Simulation summary

DFT (r2SCAN) gives Cu2SO (Fmmm) (remark: doubtful: the cell and its end members may not have kept one structure) a CuO–CuS mixing energy (P42/mmc endmembers as reference) of 104.8 meV per atom.